isolated neutral Ne–Cd atom pair, ΔE = E_pair − ΣE_atom, lowest electronic state identified / scalar-relativistic Hartree-Fock (remark: not checked against measurements) / interaction energy (1.1 Å apart) 57.03 eV / interaction energy (1.2 Å apart) 36.79 eV / interaction energy (1.3 Å apart) 23.61 eV / interaction energy (1.4 Å apart) 15.31 eV / interaction energy (1.5 Å apart) 10.09 eV / interaction energy (1.6 Å apart) 6.775 eV
polar o-phase Hf₀.₅Zr₀.₅O₂ (Pca2_1) doped with Y on 6.25% of cation sites, with 1.56% of the O sites vacant for charge compensation and a further 3.12% vacant uncompensated, no applied stress, Hf₁₅Zr₁₅Y₂O₆₁ quasirandom supercell (one configuration), homogeneous reversal via polar-spacer layer interchange / PBEsol (remark: not checked against measurements; an electronic state is unsure) / energy of the reversed state relative to the start, with the dopants left in place 16.8 meV per formula unit / spontaneous polarization (half the charge switched along c) 48.1 μC/cm²
reaction of [Ga(H₂O)₆]³⁺ with NH₃ in water to yield [Ga(NH₃)(H₂O)₅]³⁺ and H₂O / DLPNO-CCSD(T)/CBS//B3LYP-D4 plus ωB97M-V/SMD solvation with no outer waters (remark: the same calculation in ωB97M-V/SMD missed its lab check; the method's mean absolute error on like measurements is 9.5 log units) / log10 of the binding constant at 25 °C 8.1
AlN(10-10), outermost Al atoms each bonded to one OH, outermost N atoms each bonded to one H, reaction O-H* + HfCl4 → O-HfCl3* + HCl (first ligand exchange), 0.93 nm² surface cell / RPBE//r2SCAN+rVV10 (remark: r2SCAN+rVV10 missed its lab check on barriers; a lower path may exist; other bonds change too) / overall barrier (largest rise from any state to a later one, desorption included) 0.98 eV
gaseous OsI3, name: osmium triiodide / ωB97M-V//ωB97X-D3(BJ) / electronic energy of the sextet relative to the quartet 0.34 eV / electronic energy of the doublet relative to the quartet 0.54 eV
amorphous In-Ga-Zn-O (In:Ga:Zn = 1:3:6), Zn atom (bonded to 4 O; 3.14 Å from the defect) at an O vacancy (charge +2; the missing O was bonded to 1 Ga and 3 Zn; nearest metals Zn at 2.1 Å, Ga at 2.3 Å, Zn at 2.5 Å, Zn at 2.6 Å and Zn at 3.1 Å) / HSE06 on r2SCAN geometries (remark: such values missed their lab check; a learned potential made the glass; includes a lasting rearrangement of the glass; the sign means little, as η is near 1) / quadrupole coupling C_Q of ⁶⁷Zn 16.9 MHz
one manganese atom on an unsupported 1H-WSe₂ monolayer with two neighbouring selenium vacancies on the upper side, adsorbed from above / r2SCAN+rVV10 / Bader charge of Mn 0.54 e / Hirshfeld moment of Mn 3.85 μB / net spin moment 3 μB / shortest Mn-W distance 2.61 Å
amorphous Si₂N₂O surface model with NH₂, OH and NH groups at respective areal densities of 1.7, 3.4 and 3.4 nm⁻², reaction O-H* + SiH3Me → O-SiH2Me* + H2 (SiH3Me = methylsilane), 1.18 nm² supercell / ωB97M-V//r2SCAN+rVV10 (remark: r2SCAN+rVV10 missed its lab check on barriers; its edge-sharing tetrahedra may be unusually reactive; one patch of a glass that a learned potential made; the slab has a lower form) / activation barrier (from the adsorbed state) 1.51 eV / transition-state energy (relative to the separated reactants) 1.07 eV
amorphous oxide of In and Zn in the atomic ratio 5:1, In atom (bonded to 6 O; to 5 O without the defect; 2.61 Å from the defect) at interstitial H (charge -1; as a hydroxyl; nearest metals In at 2.5 Å, In at 2.6 Å, In at 2.6 Å, In at 2.7 Å and In at 3.0 Å) / r2SCAN (remark: not checked against measurements; a learned potential made the glass; it may ionize in a larger cell; metals trap two of the electrons, and in HSE06 such forms are almost never as stable as charge +1; includes a lasting rearrangement of the glass; without the cell's charged background, about 0.2 eV higher per unit of positive charge; with the core hole its sign may differ) / initial-state In 1s binding-energy shift (relative to its element's mean in the defect-free film) -0.31 eV / initial-state In 1s binding-energy shift (relative to the same atom without the defect) -0.35 eV
an isolated pair of neutral Ar and Ca atoms, lowest electronic state found, relative to the separate atoms / scalar-relativistic PBE0 (remark: not checked against measurements) / interaction energy (1.8 Å apart) 6.252 eV / interaction energy (2 Å apart) 3.121 eV / interaction energy (2.2 Å apart) 1.622 eV / interaction energy (2.4 Å apart) 0.913 eV / interaction energy (2.6 Å apart) 0.566 eV / interaction energy (2.8 Å apart) 0.378 eV
LaSi2 (I41/amd), interstitial C / LAK + defect scattering theory (remark: not checked against measurements) / residual resistivity in the dilute limit (averaged over directions) 25.2 μΩ cm per at.%
gaseous W(CO)5(CNMe)⁺, doublet, cation of: pentacarbonyl(methyl isocyanide)tungsten / ωB97X-D3(BJ) / shortest W-C distance (center to ligand) 2.098 Å / longest W-C distance (center to ligand) 2.170 Å / smallest C-W-C angle 84 degrees / largest C-W-C angle 180 degrees
α-quartz silica, Zn incorporated on the Si sublattice, charge -1, spin 1/2, about C2 symmetry, nucleus: O with 2 Si at 1.61 to 1.63 Å, 2.56 Å from the atom with the most spin, mean of 2 alike / PBEsol on HSE06 geometries / isotropic ¹⁷O hyperfine coupling a 0.22 MHz / axial ¹⁷O hyperfine coupling b (A∥ = a + 2b) -1.56 MHz / quadrupole coupling eQVzz/h of ¹⁷O -4.74 MHz / net spin on the atom (in its Voronoi cell) 0.009 electrons
amorphous In-Ga-Zn-O (In:Ga:Zn = 1:2:1), Zn atom (bonded to 4 O; 3.29 Å from the defect) at an O vacancy holding one H (charge -1; as H on metal; the missing O was bonded to 1 In, 2 Ga and 1 Zn; nearest metals Zn at 1.8 Å, In at 2.2 Å, Ga at 2.4 Å, Ga at 3.1 Å and Zn at 3.4 Å) / r2SCAN (remark: such values missed their lab check; a learned potential made the glass; it may ionize in a larger cell; metals trap two of the electrons, and in HSE06 such forms are almost never as stable as charge +1) / quadrupole coupling C_Q of ⁶⁷Zn 31.1 MHz / field-gradient asymmetry η 0.45
bare (110) face of molybdenum, reaction Mo(MeCp)(CO)2(NO) → Mo(MeCp)(CO)2* + NO* (Mo(MeCp)(CO)2(NO) = dicarbonyl(methylcyclopentadienyl)(nitrosyl)molybdenum), at a gas pressure of 10 Pa, in a 1.12 nm² simulation cell / transition-state theory on optB88-vdW//r2SCAN+rVV10 (remark: r2SCAN+rVV10 missed its lab check on sticking probabilities; the adsorbed molecule has a nearly broken bond; with estimated vibrations) / log10 of the rate constant of the reaction from the adsorbed state in s⁻¹ (250 °C) -2.2
an isolated pair of neutral K and Ag atoms, lowest electronic state found, head-on collision, by centre-of-mass energy / scalar-relativistic ωB97M-V (remark: not checked against measurements) / distance of closest approach (at 1000 eV) 0.586 Å / distance of closest approach (at 3000 eV) 0.398 Å
the gas-phase dissociation MoCl(CO)⁺ → MoCl + CO⁺ / ωB97M-V//ωB97X-D3(BJ) (remark: not checked against measurements) / dissociation energy at 0 K 7.62 eV
amorphous Si₃N₄ surface with 4.3 NH₂ nm⁻² and 4.3 NH nm⁻², reaction C5H7O2* + H2O → Hacac + OH* at a full inhibitor layer of acetylacetone (enol) (bound by Hacac + NH2* → C5H7O2* + NH3; 3.4 per nm²), 1.16 nm² supercell / r2SCAN+rVV10 (remark: its edge-sharing tetrahedra may be unusually reactive; one patch of a glass that a learned potential made; the slab has a lower form) / length of the new O-Si bond in the product 1.65 Å
cobalt disilicide, B step edge (close-packed, triangular microfacet) on the (111) face, fluorite structure, unreconstructed, terrace ending in a whole Si-Co-Si layer, one layer high, from the vicinal (553) surface with terraces 14.1 Å wide, second lowest-energy edge termination in PBEsol at midway chemical potentials, whose least coordinated atom is Si with 4 neighbours, with 1 more Si atom per period than the crystal and its terraces would have, for the Co atom with 6 neighbours within 2.76 Å / PBEsol / outward displacement from the bulk site (normal to the vicinal surface) 0.00 Å / mean change in its bond lengths from the bulk -0.1 % / centre of its occupied d states (relative to the Fermi level) -1.92 eV
diamond cubic silicon (#227), complex formed by a substitutional C atom and the H interstitial, charge state -1 / r2SCAN (remark: such values missed their lab check; one k-point can split like atoms by about 0.3 eV; the frozen core may make Si's shifts 10 to 20% too large) / initial-state Si 2p binding-energy shift from the perfect crystal (mean over 3 atoms 2.1 Å from the defect's centre) 0.18 eV / initial-state Si 2p binding-energy shift from the perfect crystal (one atom 2.6 Å from the defect's centre) -1.06 eV / initial-state Si 2p binding-energy shift from the perfect crystal (mean over 4 atoms 3.7 Å from the defect's centre) -0.14 eV / initial-state Si 2p binding-energy shift from the perfect crystal (mean over 3 atoms 3.9 Å from the defect's centre, the lower in value of 2 sorts there) -0.44 eV / initial-state Si 2p binding-energy shift from the perfect crystal (mean over 3 atoms 3.9 Å from the defect's centre, the higher in value of 2 sorts there) -0.31 eV / initial-state Si 2p binding-energy shift from the perfect crystal (one atom 5.9 Å from the defect's centre) -0.33 eV
gas-phase dissociative electron attachment e⁻ + TiF2(NMe2)2 → TiF2(NMe2)⁻ + NMe2 / r2SCAN-D4//ωB97X-D3(BJ) (remark: not checked against measurements; a ground state's spin is unsure) / thermochemical threshold energy at 0 K 2.83 eV
Ge–O scission in Ge(OH)₃-OH(aq) by HF + H₃O⁺, extra explicit H2O: 3, etchant: 1 mol/L, preassociated, mechanism: associative / PBE0-D3(BJ)/SMD//B3LYP-D4 (remark: this method missed its lab check) / Gibbs energy of the reactant complex relative to the separated reactants (25 °C) 18.4 kJ/mol / Gibbs energy of the first transition state relative to the separated reactants (Ge-F forms and H transfer, 25 °C) 38.1 kJ/mol / Gibbs energy of the first intermediate relative to the separated reactants (adduct, 25 °C) 30.0 kJ/mol / Gibbs energy of the second intermediate relative to the separated reactants (adduct, 25 °C) 12.0 kJ/mol / Gibbs energy of the third intermediate relative to the separated reactants (adduct, 25 °C) 5.0 kJ/mol / Gibbs energy of the third transition state relative to the separated reactants (Ge-O breaks, 25 °C) 19.4 kJ/mol
Ti₂CN (#141), migration of the Ru interstitial, chemically ordered alloy / RPBE on r2SCAN geometries (remark: not checked against measurements) / migration barrier (along [100]) 0.72 eV / migration barrier (in all three dimensions) 0.97 eV / solution energy at the highest saddle (against bulk Ru) 9.07 eV
SiHBr₃* → SiBr₃* + H* on the Si-terminated tetragonal MoSi₂(112) surface / rev-vdW-DF2 (remark: this method missed its lab check) / activation barrier from the adsorbed reactant 0.39 eV / energy of the transition state relative to the gas-phase reactant -0.12 eV
the reaction SiH2I2* → SiHI2* + H* on Si-terminated Mo3Si(110) / rev-vdW-DF2 (remark: this method missed its lab check; it probably has a faster way to split) / activation barrier from the adsorbed reactant 0.10 eV / energy of the transition state relative to the gas-phase reactant -1.77 eV
sulfur substituting for nitrogen at the 180-degree domain wall on (10-10) in wurtzite AlN, IDB* zigzag wall, q = +1, 93 Å² of wall per defect, wall kept planar as it moves / PBEsol on r2SCAN+rVV10 geometries (remark: not checked against measurements; uncorrected for its images' field, which can attract the wall) / barrier for the wall to step through the defect (easier direction) 3.153 eV / barrier for the wall to step through the defect (harder direction) 3.345 eV / highest overall climb for the wall to pass the defect (easier direction) 3.387 eV / highest overall climb for the wall to pass the defect (harder direction) 3.458 eV
amorphous In-Ga-Zn-O (In:Ga:Zn = 3:1:1), In atom (bonded to 6 O; 2.55 Å from the defect) at an O vacancy holding two H (charge +2; as one H on metal and a hydroxyl; the missing O was bonded to 3 In; nearest metals In at 1.8 Å, In at 2.5 Å, In at 2.7 Å, Zn at 3.3 Å and In at 3.5 Å) / HSE06 on r2SCAN geometries (remark: such values missed their lab check, which had only other elements; a learned potential made the glass) / quadrupole coupling C_Q of ¹¹⁵In 100 MHz
an O vacancy in amorphous In-Ga-Zn oxide (In:Ga:Zn = 1:4:1), mean over sites, Fermi level at the conduction band minimum, against ½O2 / HISS (remark: a learned potential made the glass; not checked against measurements) / formation energy (charge +2) 5.12 eV
RuAl(110) (clean surface), surface Al atom (bonded to 6 Ru and Al, and to N and Si of the adsorbate; 0.2 Å above the adsorbate-free surface's top heavy atom) beside reacted SiH3(NEt2) (split into C4H11NSi (on Al and Ru) and 2 × H (on Ru)), surface coverage 1.00 nm⁻² / r2SCAN on r2SCAN+rVV10 geometries (remark: other products may be lower) / Bader charge of Al (ground state) 1.92 e / Bader charge of Al (with the core hole, counting its charge) 0.63 e
Si₂H₆ adsorbed on 4H-SiC(0001) with monolayer H termination of the top Si atoms, molecularly adsorbed at 1.02 per nm² / r2SCAN+rVV10 (remark: not checked against measurements) / adsorption energy (negative if bound) -0.19 eV
amorphous In-Ga-Zn-O (In:Ga:Zn = 1:3:2), H atom (neighbours Ga at 1.62 Å (which has 4 O); nearest O at 2.45 and 2.46 Å) at an O vacancy holding one H (charge +1; as H on metal; the missing O was bonded to 3 Ga and 1 Zn; nearest metals Ga at 1.8 Å, Ga at 2.2 Å, Ga at 2.3 Å, Zn at 2.3 Å and Ga at 2.9 Å) / LAK on r2SCAN geometries (remark: such values missed their lab check, which had only other elements; a learned potential made the glass) / quadrupole coupling C_Q of ²H 0.064 MHz / field-gradient asymmetry η 0.11
gas-phase reaction Al(CH3CH(CH2)CH3)2Br → Al(CH3CH(CH2)CH3)2 + Br / r2SCAN-D4//PBE0-D3(BJ) (remark: not checked against measurements) / reaction enthalpy at 298 K 439.7 kJ/mol